First-principles data

We ran r2SCAN meta-GGA on Ru at the Rh/TaN coincidence phase boundary, (111) plane of Rh against the Ta-terminated (0001) plane of WC-type TaN (Γ = 1/1.00 atoms/nm², 16:13 interface supercell, twisted by 13.9°, TaN lattice strained 1.5% and 1.5%) (remark: not checked against measurements; an idealized interface, with no sites tried inside the TaN; the host has moments that may be an artifact; the conductor would break within itself first) and found that its solute free-surface segregation energy, TaN fracture surface vs bulk Rh substitutional site (negative if favourable) is -0.50 eV.
When an F atom (bonded to C, and to Hf of the surface) of intact adsorbed CF4 on fluorinated m-HfO2(001) with 7.6 bridging F/nm² (coverage = 0.95/nm2) is calculated with PBEsol ΔSCF on r2SCAN+rVV10 geometries (remark: not checked against measurements; one of several forms of this termination; the surface is metastable, as it has a lower form), the F 1s XPS chemical shift referenced to the F atom bonded to C in the free CF4 molecule is -0.64 eV.
We ran r2SCAN+rVV10 on wurtzite-structure GaN containing 16.7 at.% beryllium and 16.7 at.% hafnium relative to total cations (zero external stress, random alloy modelled by one Ga32Be8Hf8N48 SQS) (remark: not checked against measurements) and found that its static dielectric tensor component ε11 = ε22 at constant strain (3 ∥ c) is 11.01 and its ε33^S (static) is 14.47.
When the reaction Cu* + Cl* + H2(g) → CuH* + HCl(g) at a top Cu atom (originally bonded to 3 Cl) on CuCl(110) slab (surface unit cell of 1.60 nm²) is calculated with rev-vdW-DF2//r2SCAN+rVV10 (remark: not checked against measurements; the whole slab distorted, so it may not be the real surface), the reaction energy of the ligand uptake step is 0.44 eV.
When Se on O's site in wurtzite ZnO (space group P63mc) (in its lowest form at each charge) is calculated with HSEsol (remark: not checked against measurements), the lowest diagonal component of the elastic dipole tensor in its principal axes, for charge state +2 and a Fermi level at the valence band edge (positive if it swells the crystal) is 13.2 eV, the intermediate principal component of the defect elastic dipole in charge state +2, Fermi energy at the valence-band maximum, positive for a defect that expands the host is 23.8 eV and the maximum principal elastic dipole, charge +2, EF − E_VBM = 0 (positive for expansion) is 25.9 eV.
We ran r2SCAN+rVV10 on the removal of one surface atom as SiO(g) on NiSi(010) (Pnma, b < a and b < c) with 14.2 O atoms per nm² adsorbed on the clean surface (surface unit cell of 1.13 nm²) (remark: not checked against measurements; a rebuilt layer, which a real surface needn't reach; an upper bound; the starting surface has a lower form) and found that its lowest removal energy found among the sites, with any ligands supplied by the surface is 5.35 eV.
We ran r2SCAN+rVV10 on one Re atom on free-standing graphene with a divacancy rebuilt as three pentagons and three heptagons (at the transition state for passing through) and found that its vertical distance from the sheet midplane is 0.16 Å, its Bader effective charge of Re, positive for electron loss is 1.47 e, its Hirshfeld spin moment of Re is 1.23 Bohr magnetons, its total magnetization is 1 Bohr magnetons, its shortest rhenium–carbon distance is 1.91 Å and its ΔE_def(sheet) is 8.95 eV.
We ran ωB97M-V/SMD//B3LYP-D4 on the aq. reaction producing GeH2(ONH2)(SiH3) + H2 from NH2OH + SiH3(GeH3) (un-ionized molecules at 1 M in pure water, without explicit solvation) (remark: checked against only a few measurements) and found that its change in Gibbs energy on reaction at 25 °C is 13.5 kJ mol⁻¹ and its electronic energy of reaction is 15.4 kJ mol⁻¹.